DFT results

| compound | symmetry | method | net magnetization [μB per atom] |
|---|---|---|---|
| V6Ga7 | Cm, No. 8 | r2SCAN | 0.05 |
| Rb2RuOs3O12 | R-3m | r2SCAN | 0.00 |
| Cr5P3 | P6_3/mcm, No. 193 | r2SCAN | 0.00 |
| Sc12RuAl3 | P4/mmm, No. 123 | r2SCAN | 0.02 |
| FrPuSbO6 | C2/m, No. 12 | r2SCAN | 0.22 |
| HgMn(SCN)4 | I-4, No. 82 | r2SCAN | 0.00 |
| NaLiVBr6 | C2, No. 5 | r2SCAN+U+rVV10 | 0.11 |
| Li3CeSb2 | P-3m1, No. 164 | r2SCAN | 0.00 |
| La8PtP3Te4 | R-3m, No. 166 | r2SCAN+rVV10 | 0.11 |
| Sc4HfIn5 | P4/mmm, No. 123 | r2SCAN | 0.00 |
| RbNa2MnH6 | P2_1/c, No. 14 | r2SCAN | 0.00 |
| Co2RuAlC | P4/mmm, No. 123 | r2SCAN | 0.00 |
| MnZr4S8 | R-3m, No. 166 | r2SCAN | 0.00 |
| BaAg2PuCl8 | P-1 | r2SCAN+U | 0.33 |
| La2CuSi | Amm2, No. 38 | r2SCAN | 0.22 |
| Hf3Mn2Ni | P4/mmm, No. 123 | r2SCAN | 0.02 |
| Pt2VGa | P4/mmm, No. 123 | r2SCAN | 0.00 |
| Rb2CdUSe4 | P2/m, No. 10 | r2SCAN+rVV10 | 0.00 |
| K4U3ZrS8 | R-3m | r2SCAN+rVV10 | 0.00 |
| TlAmBr3 | Cmcm, No. 63 | r2SCAN+rVV10 | 1.40 |
| Rb2MnO4 | Pnma, No. 62 | r2SCAN+U | 0.14 |
| Li4Pa3Se8 | R-3m, No. 166 | r2SCAN+rVV10 | 0.00 |
| NaCo(SO4)F·2H2O | P2_1/m, No. 11 | r2SCAN+U | 0.00 |
| CoAuSe4 | P2/m, No. 10 | r2SCAN | 0.00 |